rhombohedral HoKO2 (space group R-3m)
functional: r²SCAN
crystal density: 6.22 g/cm³
decomposition energy ΔE_d (compound minus competing phases): -156 meV atom⁻¹
lab value: density = 6.15 g/cm³ (α-NaFeO2 type, X-ray density)

orthorhombic NbTi3C4 (space group Cmmm)
functional: r²SCAN
crystal density: 5.66 g/cm³
decomposition energy ΔE_d (compound minus competing phases): 1 meV atom⁻¹
cohesive energy (E_coh): 7.29 eV/atom
electronic DOS g(E_F): 0.23 per eV per atom